{"compound": "tetragonal Ba2MgAu3Ge4", "space_group": "P-4m2, no. 115", "system": "Ga substitutional on Ge (site 1 of 3), 1/16 substitution", "method": "DFT-PBEsol", "substitution energy [eV]": -0.20}
{"compound": "monoclinic Zn2Ga2Al3", "space_group": "C2/m, no. 12", "method": "DFT-PBEsol", "electronic DOS in a window of about ±0.2 eV centered on the Fermi energy [states/eV per atom]": 0.374}
{"compound": "DyAu2In", "space_group": "Fm-3m", "system": "Lu substituting for Dy, 1 in 8", "method": "DFT-PBEsol", "remark": "doubtful: the run may have ended in a false, metastable or unconverged electronic or spin state", "electronic DOS in a window of about ±0.4 eV centered on the Fermi energy [states/eV per atom]": 1.490, "spin polarisation in the vicinity of the Fermi level [%]": -73.57, "net spin magnetization integrated over the cell [μB]": 33.38}
{"compound": "Mg3VRh4", "space_group": "R-3m", "system": "(10-10) surface, 5.0 Å film", "method": "DFT-HSE06", "remark": "doubtful: it includes the strain energy of another functional's geometry", "γ_surf [J/m2]": 1.98}
{"compound": "Mn2Fe10Pt2CoNi", "space_group": "Imm2", "method": "PET-OMat-S (machine-learned potential)", "heat of formation [eV per atom]": -0.03}
{"compound": "Fe11Si5", "space_group": "Pm-3m", "system": "Pb substituting for Fe (next to 8 Fe), 1 in 22", "method": "DFT-PBEsol", "substitution energy [eV]": 3.95}
{"compound": "monoclinic ordered In0.5Ga0.5AlO3", "space_group": "C2/c, no. 15", "system": "(001) face, film thickness 5.2 Å", "method": "DFT-HSE06", "average nearest-neighbor distance ⟨d_NN⟩ [Å]": 1.827, "slab thickness d between the centres of the outermost atoms [Å]": 4.189, "smallest interatomic separation [Å]": 1.737}
{"compound": "Ba2SrZn", "system": "(110)-oriented slab, approximately 8 Å thick, with La on the outermost Ba sites", "method": "DFT-r2SCAN", "work function [eV]": 2.72}
{"compound": "YNb2B6", "system": "(10-10) film, about 14 Å thick ({11-20} on the underlying hexagonal axes), with Ta for the outermost Nb", "method": "DFT-PBEsol", "work function [eV]": 5.22}
{"compound": "Ca3SiO", "space_group": "Imma", "system": "Pt substituting for Ca (11-fold site), 1 in 18", "method": "DFT-r2SCAN", "lattice parameter along the a axis [Å]": 6.645, "unit-cell parameter b [Å]": 9.477, "cell parameter along the c axis [Å]": 6.634, "mean dopant–neighbour distance over the 2 closest atoms [Å]": 2.428, "change in average atomic volume [%]": 0.681}
{"compound": "orthorhombic Sc2Ru3Al", "space_group": "Cmmm, no. 65", "system": "(010) face, film thickness 19.7 Å", "method": "vdW-DF3-opt2", "work function [eV]": 4.40}
{"compound": "orthorhombic BaMgBi2O5", "space_group": "Immm, no. 71", "method": "DFT-r2SCAN", "computed band gap [eV]": 1.91}
{"compound": "rhombohedral Cd2Zn5S6Te", "space_group": "R3m, no. 160", "system": "neutral Cd-site vacancy (site 2 of 2), vs. pure elements, 42 atoms/cell", "method": "DFT-r2SCAN", "formation energy [eV]": 3.66}
{"compound": "monoclinic Cd2ZnSSe2", "space_group": "Pm, no. 6", "method": "optB88-vdW", "computed largest energy gap near the Fermi level [eV]": 0.568, "computed HOMO-LUMO energy gap ΔE_HL [eV]": 0.568}
{"compound": "Ni2GeO4", "space_group": "Fd-3m", "system": "Se substituting for Ge, 1 in 8", "method": "DFT-r2SCAN", "computed largest energy gap near the Fermi level [eV]": 1.450, "computed HOMO-LUMO energy gap ΔE_HL [eV]": 1.450}
{"compound": "LaCu2F6", "space_group": "C2/m", "system": "(110) surface, 7.4 Å film", "method": "r²SCAN+D4", "computed band gap [eV]": 0.26}
{"compound": "tetragonal LaRhSn3", "space_group": "I4mm, no. 107", "system": "neutral Sn-site vacancy (9-fold site), 25-site supercell", "method": "GAM", "electronic DOS in a window of about ±0.4 eV centered on the Fermi energy [states/eV per atom]": 0.622}
{"compound": "monoclinic Cd5HgS3Te2Se", "space_group": "Cm, no. 8", "method": "PET-OMAD-S (machine-learned potential)", "heat of formation [eV per atom]": -0.46}
{"compound": "monoclinic Y2Sc5N7", "space_group": "C2/m, no. 12", "method": "PET-MAD-S 1.6 (machine-learned potential)", "heat of formation [eV per atom]": -2.10}
{"compound": "orthorhombic Hf2Zr3Rh3", "space_group": "Immm, no. 71", "system": "(100) face, film thickness 5.1 Å", "method": "DFT-HSE06", "electronic DOS in a window of about ±0.2 eV centered on the Fermi energy [states/eV per atom]": 0.502}
{"compound": "orthorhombic FeCo3Pd3", "space_group": "Imm2, no. 44", "system": "(010) face, film thickness 5.3 Å", "method": "DFT-HSE06", "remark": "doubtful: the run may have ended in a false, metastable or unconverged electronic or spin state", "electronic DOS in a window of about ±0.2 eV centered on the Fermi energy [states/eV per atom]": 0.299, "spin polarisation in the vicinity of the Fermi level [%]": -18.42, "maximum site-projected spin moment [μB]": 3.399}
{"compound": "K2HfH6", "space_group": "P-62m", "system": "(10-10) surface, 21.7 Å film", "method": "WC", "remark": "doubtful: it includes the strain energy of another functional's geometry", "γ_surf [J/m2]": 0.40}
{"compound": "tetragonal NiGa5", "space_group": "I4/mcm, no. 140", "system": "Mn substitutional on Ni, 1/4 substitution", "method": "r²SCAN+rVV10", "remark": "doubtful", "electronic DOS in a window of about ±0.4 eV centered on the Fermi energy [states/eV per atom]": 0.365}
{"compound": "BaCuBiAs", "space_group": "P4/nmm", "system": "neutral Bi vacancy, 32-atom cell", "method": "DFT-r2SCAN", "electronic DOS in a window of about ±0.4 eV centered on the Fermi energy [states/eV per atom]": 0.562}